DFT results

Compound  Symmetry  System  Functional  Result
Ge2 N4 Sn1  R3m  +2.4% (0001) biaxial strain  DFT-PBE  volume per atom 12 Å3/atom
ZrMoN2  P4/mmm  on the lattice of ZrHfN2  DFT-PBEsol  Debye characteristic temperature from elastic data 536.7 K
MgZnTe₂ (magnesium zinc telluride)  P4/mmm  -  DFT (r2SCAN)  D(E) averaged from about 0.2 eV below to about 0.2 eV above EF 0.270 states/eV per atom; ⟨vF⟩ 3.775 10⁵ m/s
CrVO₃ (chromium vanadium oxide)  R32  +2% (0001) biaxial strain  PBE0  net spin moment 0.0 μB/atom
PdPtCl₄ (palladium platinum chloride)  Pc  -  DFT-PBEsol  average of the 2 shortest interatomic distances from the Cl site 2.296 angstrom
SnPtCo₂O₄ (tin platinum cobalt oxide)  C2/m  +0.8% (001) biaxial strain  PET-OMAD-S (machine-learned potential)  volume per atom 11 Å3/atom
Ti₂CrN₃ (titanium chromium nitride)  C2/m  -  DFT-PBEsol  net spin moment 0.2 μB/atom
LiAgTe (lithium silver telluride)  P4/nmm  -  MACE-MPA-0 (machine-learned potential)  C44 12.79 GPa; highest zone-center phonon frequency of the computed cell 343.4 cm-1; Poisson's ratio (Voigt–Reuss–Hill average) 0.340; longitudinal sound velocity vl (polycrystalline) 3.186 km/s; transverse acoustic velocity vT in polycrystalline form 1.567 km/s; Debye characteristic temperature from elastic data 188.5 K